Task: estimate the ωB97X-D3(BJ) result for the gas-phase ligand exchange WH2(CH3)4 + SiH4 → WH3(CH3)3 + SiH3CH3.
Answer: W-H distance (new bond in the first product) 1.67 Å, W-H Mayer bond order (new bond in the first product) 0.93, Hirshfeld charge on the W in the first product 0.49 e, Si-C distance (new bond in the second product) 1.87 Å, Si-C Mayer bond order (new bond in the second product) 1.10 and Hirshfeld charge on the Si in the second product 0.31 e